{"formula": "acetylacetone (enol) adsorbed on amorphous SiO2 with 2.1 OSiMe3 and 2.1 OH per nm²", "case": "coverage 0.69 per nm², intact", "xc": "r²SCAN+rVV10", "remark": "one small patch, and a learned potential made the glass; the surface is metastable, as it has a lower form; at best metastable, as a reacted form is lower in r2SCAN+rVV10", "shortest O-H···O hydrogen bond length, from surface H to acceptor O [angstrom]": 1.67, "largest O-H bond length change, adsorbed minus free molecule [angstrom]": -0.018, "largest C-O bond length change, adsorbed minus free molecule [angstrom]": 0.012}